| compound | space group | system | theory | remark | result | experiment |
|---|---|---|---|---|---|---|
| scheelite-type BaWO$_4$ | I4$_1$/a | - | r2SCAN | - | length of lattice vector a 5.653 angstrom; c lattice constant 12.66 angstrom; mass per unit volume 6.323 g/cm^3; mean nearest-neighbor separation 1.952 angstrom; minimum first-shell distance around W 1.794 angstrom; maximum first-shell W–neighbour separation r$_{max}$ 1.794 angstrom | a = 5.614, c = 12.715 Å (tetragonal), density 6.35 g/cm³ (tetragonal) |
| GeBi2S2Te2 | Imm2 | at 4 GPa | LDA | - | calculated VBM–CBM gap 0.0 eV | - |
| cubic TaNiCo$_4$ intermetallic | F$\bar{4}$3m | on the lattice of TaIrCo4 | HSE06 | - | calculated VBM–CBM gap 0.0 eV | - |
| monoclinic MgZnSSe | Pm | +1.6% biaxial strain in the (001) plane | LDA | - | atomic volume 22 Å³/atom | - |
| monoclinic Au$_6$CuAl$_2$ intermetallic | C2/m | +3.6% biaxial strain in the (001) plane | r2SCAN | - | length of lattice vector a 10.60 angstrom; cell length b 4.892 angstrom; mean nearest-neighbor separation 2.613 angstrom; minimum first-shell distance around Al 2.568 angstrom | - |
| cubic cerium iridium boride CeIr$_3$B | Pm$\bar{3}$m | -2.4% biaxial strain in the (001) plane | PBEsol | - | calculated VBM–CBM gap 0.0 eV | - |
| monoclinic Sr$_2$Pd$_2$Ag intermetallic | C2/c | - | PET-OMAD-S (machine-learned potential) | - | softest optical mode frequency at q = 0 (negative if unstable) 66.04 cm-1 | - |
| rhombohedral calcium rhodium fluoride CaRhF$_6$ | R$\bar{3}$ | - | optPBE-vdW | doubtful: it includes the strain energy of another functional's geometry | formation enthalpy -2.6 eV per atom | - |